Crystal, Functional, Remark, Result
K(110) grown on HfPdSn(110), r2SCAN+rVV10, this method failed a lab check: work of separation, work of separation (WoS) 1.10 J m-2
F-43m ZnS(110) on F-43m TbNiSb(110), r2SCAN+rVV10, -, work of separation (WoS) 1.05 J m-2; minimum distance across the interface d_min 2.28 Å; dipole potential step across the interface 1.21 eV